Calculated properties

amorphous B57La31Al12 oxide by r2SCAN+U with HSE06's shift (remark: a learned potential made the glass) => computed Tauc bandgap Eg 6.279 eV, refractive index at 633 nm 1.752
K2IrCuH6 [P-3m1] by DFT-r2SCAN => absolute value of eQV_zz/h at the iridium nucleus 6.04 MHz, highest Ir NQR frequency 3.02 MHz
C12H5Cl2F4Hg2NO2 [P21] by r2SCAN+rVV10 => ηQ(N) 0.08
BaBi(CO3)2 [C2/c] by DFT-r2SCAN => C-site Vzz 3.15 ×10²¹ V/m²
Li2B6O9F2 [Cc], negative charge carriers (e⁻) by r2SCAN with spin–orbit coupling => Seebeck coefficient (1e+21 cm⁻³ doping, 300 K) -13 μV/K
non-crystalline B6Co86Zr8 by DFT-r2SCAN (remark: a learned potential made the glass; the density missed its lab check) => mean coordination by solid-angle shells 12.315, mean bond length by solid-angle shells 2.53 Å
CuAuO2 [C2/m] by DFT-r2SCAN => Curie–Weiss θ 65 K
Li2IrF6 [P42/mnm] by DFT-r2SCAN => Ir-projected spin moment magnitude from a calculation with spin-orbit coupling 0.14 Bohr magnetons, net spin moment μS from a spin-orbit calculation 0.28 μB per formula unit
Y3ScO6 [Cmc21], Zr-for-Y substitution, site 8b at 0.2 0.39 0.05 by DD-RSH-CAM => acceptor level (0/−1) below Ec 0.65 eV
Bi3ScO6 [R-3] by DFT-r2SCAN => polaron-renormalized hole effective mass 3.2 m_e
Si1−xGex (x = 0.6875)/Si1−xSnx (x = 0.125) heterostructure on Ge(001) by HSE06 with spin–orbit coupling (remark: the electron barrier from the first layer into the second missed its lab check) => valence-band offset (Si0.3125Ge0.6875 minus Si0.875Sn0.125) 0.281 eV, computed bandgap of Si0.875Sn0.125 0.733 eV
Ag2ZnIn2S5 [Cm] by GW (G0W0@r2SCAN) => computed band-gap energy 1.51 eV
YSc4Mg [P4/mmm] by DFT-r2SCAN => universal anisotropic index 4.2
BaIrZn2Ga [P4/mmm], 193Ir Mössbauer spectrum by DFT-r2SCAN => ΔEQ(Ir) 0.17 mm/s, Ir-site Vzz 1.13 ×10²¹ V/m², ηQ(Ir) 0.00
Ca3Co2Ga9 [Immm] by DFT-r2SCAN => average partial charge on calcium by Bader partitioning 1.33 e, average partial charge on cobalt by Bader partitioning -0.25 e, average partial charge on gallium by Bader partitioning -0.39 e
non-crystalline B19Co81 by DFT-r2SCAN (remark: a learned potential made the glass) => elastic modulus (E) 167.003 GPa